rhombohedral TaNbMo2C3 (R3m)
functional: DFT-PBEsol
elastic constant C33: 476.4 GPa
elastic constant C44: 110.4 GPa
Poisson's ratio (Hill average): 0.295
longitudinal speed of sound in a polycrystal: 6.800 km/s
transverse speed of sound in a polycrystal: 3.667 km/s
elastic Debye temperature: 538.0 K

trigonal Pt2AgGa2 (P-3m1)
functional: hybrid DFT (HSE06)
elastic constant C33: 205.9 GPa
elastic constant C44: 6.54 GPa
Poisson's ratio (Hill average): 0.450
longitudinal speed of sound in a polycrystal: 3.612 km/s
transverse speed of sound in a polycrystal: 1.086 km/s
elastic Debye temperature: 142.6 K

trigonal HfTiNS (P-3m1)
functional: DFT-PBEsol
elastic constant C33: 335.6 GPa
elastic constant C44: 147.4 GPa
Poisson's ratio (Hill average): 0.253
longitudinal speed of sound in a polycrystal: 6.297 km/s
transverse speed of sound in a polycrystal: 3.622 km/s
elastic Debye temperature: 510.0 K

BaAg2InSn (I-4m2)
functional: DFT-PBEsol
elastic constant C33: 75.07 GPa
elastic constant C44: 26.89 GPa
Drude plasma energy (mean over directions): 5.233 eV
Drude plasma energy (in the basal plane): 5.849 eV
Drude plasma energy (along c): 3.705 eV
resistivity times mean free path, ρλ (mean over directions): 13.39 10⁻¹⁶ Ω m²

tetragonal SrScAg5 (I-4m2)
functional: DFT-PBEsol
elastic constant C33: 133.7 GPa
elastic constant C44: 16.47 GPa
Poisson's ratio (Hill average): 0.355
longitudinal speed of sound in a polycrystal: 3.702 km/s
transverse speed of sound in a polycrystal: 1.758 km/s
elastic Debye temperature: 215.3 K

rhombohedral Zr2Cu3In2 (R-3m)
functional: DFT-PBEsol
elastic constant C33: 142.2 GPa
elastic constant C44: 23.38 GPa
Poisson's ratio (Hill average): 0.380
longitudinal speed of sound in a polycrystal: 4.226 km/s
transverse speed of sound in a polycrystal: 1.862 km/s
elastic Debye temperature: 238.6 K

LaAgMgGa4 (P4/mmm)
functional: DFT-PBEsol
elastic constant C33: 146.2 GPa
elastic constant C44: 37.86 GPa
Poisson's ratio (Hill average): 0.260
longitudinal speed of sound in a polycrystal: 4.311 km/s
transverse speed of sound in a polycrystal: 2.455 km/s
elastic Debye temperature: 296.0 K

Ta3NbV2C6 (P4mm)
functional: DFT-PBEsol
elastic constant C33: 700.0 GPa
elastic constant C44: 174.8 GPa
Poisson's ratio (Hill average): 0.230
longitudinal speed of sound in a polycrystal: 7.526 km/s
transverse speed of sound in a polycrystal: 4.458 km/s
elastic Debye temperature: 674.9 K

tetragonal YAu2Si2 (I4/mmm)
functional: DFT (r2SCAN)
elastic constant C33: 203.7 GPa
elastic constant C44: 64.85 GPa
Poisson's ratio (Hill average): 0.330
longitudinal speed of sound in a polycrystal: 4.455 km/s
transverse speed of sound in a polycrystal: 2.247 km/s
elastic Debye temperature: 284.3 K

trigonal Ca2LaS3 (P-3m1)
functional: hybrid DFT (HSE06)
elastic constant C33: 111.9 GPa
elastic constant C44: 54.02 GPa
Poisson's ratio (Hill average): 0.238
longitudinal speed of sound in a polycrystal: 5.817 km/s
transverse speed of sound in a polycrystal: 3.412 km/s
elastic Debye temperature: 391.7 K

ZrTiCu (P4/nmm)
functional: DFT-PBEsol
elastic constant C33: 169.8 GPa
elastic constant C44: 59.89 GPa
Drude plasma energy (mean over directions): 3.697 eV
Drude plasma energy (in the basal plane): 3.943 eV
Drude plasma energy (along c): 3.147 eV
resistivity times mean free path, ρλ (mean over directions): 14.07 10⁻¹⁶ Ω m²

Al4AsSb3 (I-42m)
functional: DFT-PBEsol
elastic constant C33: 86.00 GPa
elastic constant C44: 39.87 GPa
highest zone-centre vibration of the computed cell: 346.8 cm⁻¹
Poisson's ratio (Hill average): 0.272
Vickers hardness (empirical estimate): 4.696 GPa
longitudinal speed of sound in a polycrystal: 4.892 km/s

tetragonal La2NiC2 (I4/mmm)
functional: hybrid DFT (HSE06)
elastic constant C33: 195.3 GPa
elastic constant C44: 20.80 GPa
Poisson's ratio (Hill average): 0.331
longitudinal speed of sound in a polycrystal: 4.779 km/s
transverse speed of sound in a polycrystal: 2.404 km/s
elastic Debye temperature: 302.5 K

tetragonal CuHf2Bi3 (P-4m2)
functional: vdW-DF-cx
elastic constant C33: 152.3 GPa
elastic constant C44: 36.20 GPa
Poisson's ratio (Hill average): 0.323
longitudinal speed of sound in a polycrystal: 3.362 km/s
transverse speed of sound in a polycrystal: 1.719 km/s
elastic Debye temperature: 200.6 K

CaCo2SiGe (I4mm)
functional: hybrid DFT (HSE06)
elastic constant C33: 158.4 GPa
elastic constant C44: 82.38 GPa
Poisson's ratio (Hill average): 0.196
longitudinal speed of sound in a polycrystal: 6.312 km/s
transverse speed of sound in a polycrystal: 3.881 km/s
elastic Debye temperature: 514.3 K

rhombohedral NaSc2BiO6 (R3)
functional: DFT-PBEsol
elastic constant C33: 179.6 GPa
elastic constant C44: 55.08 GPa
Poisson's ratio (Hill average): 0.297
longitudinal speed of sound in a polycrystal: 6.007 km/s
transverse speed of sound in a polycrystal: 3.227 km/s
elastic Debye temperature: 460.0 K